DFT results

Within r2SCAN+rVV10, In substituting for Si (site 1 of 5) in VCo2NiSi5 (P3m1) (1 in 20) is found to have a substitutional energy of 1.65 eV.
La5AsP3Sb (Cm) was studied in PBEsol, where its average distance from P to its 6 nearest neighbors equals 3.014 Å and its average distance from As to its 6 nearest neighbors equals 3.052 Å.
Within HSE06, L12 Pt3Mn (Pm-3m, #221) (remark: doubtful) is found to have a spin polarization near the Fermi level of 6.81 %.
Bi3In3S8 (R-3m, #166) was studied in r2SCAN, where its density equals 5.422 g/cm³, its mean nearest-neighbour distance equals 2.649 Å, its unit-cell edge length a equals 8.170 Å, its unit-cell edge length c equals 19.51 Å and its average distance from S to its 4 nearest neighbors equals 2.754 Å.